Computed values

With DFT (r2SCAN), we obtain for a Ba_La center in orthorhombic La2Cu2O5 (Pbam, no. 55) (sublattice concentration 1/8) a lattice constant a of 5.452 Å, a lattice constant b of 10.61 Å, a lattice constant c of 3.895 Å, a mean distance from the doped site to its 10 nearest neighbours of 2.810 Å and a change in volume per atom of 1.341 %.

Calculations on an In_Si center (site 2 of 2) in alpha-silicon nitride (sublattice concentration 1/12) with DFT (r2SCAN) yield a lattice constant a of 7.938 Å, a lattice constant c of 5.652 Å, a mean distance from the doped site to its 4 nearest neighbours of 2.037 Å and a change in volume per atom of 4.944 %.

With DFT (r2SCAN), we obtain for cubic NbFe2 (Fd-3m, no. 227) a lattice constant a of 6.896 Å.

With DFT (r2SCAN), we obtain for Ga substituting for Ge in Cu2CdGeSe2Te2 (C2) (1 in 4) a lattice constant a of 12.96 Å, a lattice constant b of 5.969 Å, a lattice constant c of 5.952 Å, a mean distance from the doped site to its 4 nearest neighbours of 2.524 Å and a change in volume per atom of -0.200 %.

With DFT (r2SCAN), we obtain for rhombohedral ordered Mg0.25Hg0.75Se0.25Te0.75 (R3m, no. 160) a lattice constant a of 4.572 Å, a lattice constant c of 44.49 Å, a density of 6.729 g/cm³, a mean distance to the nearest neighbour of 2.765 Å and a shortest distance between two atoms of 2.675 Å.

With DFT (r2SCAN), we obtain for hexagonal Sc2CoAl3 (P6_3/mmc, no. 194) a lattice constant a of 5.262 Å, a lattice constant c of 8.234 Å, a density of 3.865 g/cm³, a mean distance to the nearest neighbour of 2.679 Å and a shortest distance between two atoms of 2.544 Å.

Calculations on tetragonal V2MoCr (P4/mmm, no. 123) with DFT (r2SCAN) yield a lattice constant a of 2.979 Å and a lattice constant c of 5.967 Å.

With DFT (r2SCAN), we obtain for vanadium at the titanium position (site 3 of 3) in rhombohedral Cr2Ti3CN4 (R3m, no. 160) (sublattice concentration 1/12) (remark: doubtful) a lattice constant a of 2.995 Å, a lattice constant c of 36.04 Å, a mean distance from the doped site to its 6 nearest neighbours of 2.131 Å and a change in volume per atom of -0.375 %.

Calculations on a Pd_Zr center in rhombohedral Zr3O (R-3c, no. 167) (sublattice concentration 1/24) with DFT (r2SCAN) yield a lattice constant a of 5.654 Å, a lattice constant c of 15.50 Å, a mean distance from the doped site to its 2 nearest neighbours of 2.706 Å and a change in volume per atom of -0.432 %.

Calculations on LaAu3Ge (Cm) with DFT-PBEsol yield a lattice constant a of 7.279 Å, a lattice constant b of 6.481 Å, a lattice constant c of 5.369 Å, a density of 12.75 g/cm³, a mean distance to the nearest neighbour of 2.653 Å and a β of the conventional cell of 124.4 °.

With hybrid DFT (HSE06), we obtain for monoclinic BeHg4Te5 (Cm, no. 8) a lattice constant a of 14.88 Å, a lattice constant b of 4.489 Å, a lattice constant c of 11.04 Å, a density of 7.453 g/cm³, a mean distance to the nearest neighbour of 2.681 Å and a β of the conventional cell of 118.9 °.

With DFT-PBEsol, we obtain for a Br_Se center (site 1 of 2) in orthorhombic BeCdSe2 (Pmc2_1, no. 26) (sublattice concentration 1/16) a lattice constant a of 3.887 Å, a lattice constant b of 7.020 Å, a lattice constant c of 6.527 Å, a mean distance from the doped site to its 2 nearest neighbours of 2.476 Å and a change in volume per atom of 1.863 %.

With DFT (r2SCAN), we obtain for Zr substituting for Y in Y2CuSe (R-3m) (1 in 14) a lattice constant a of 3.904 Å, a lattice constant c of 21.24 Å, a mean distance from the doped site to its 6 nearest neighbours of 2.649 Å and a change in volume per atom of -1.825 %.

Calculations on a Hf_Sc center (site 3 of 4) in monoclinic Sc5Ga3 (C2/m, no. 12) (sublattice concentration 1/20) with DFT (r2SCAN) yield a lattice constant a of 8.039 Å, a lattice constant b of 13.91 Å, a lattice constant c of 5.945 Å, a mean distance from the doped site to its 15 nearest neighbours of 3.294 Å and a change in volume per atom of -0.526 %.

Calculations on Ge5Si11 (Cm) with DFT (r2SCAN) yield a lattice constant a of 25.54 Å, a lattice constant b of 3.898 Å and a lattice constant c of 6.735 Å.

With DFT (r2SCAN), we obtain for an In_Si center in hexagonal Ti4AuSiN2 (P-6m2, no. 187) (sublattice concentration 1/4) a lattice constant a of 3.019 Å, a lattice constant c of 13.27 Å, a mean distance from the doped site to its 12 nearest neighbours of 2.895 Å and a change in volume per atom of 1.863 %.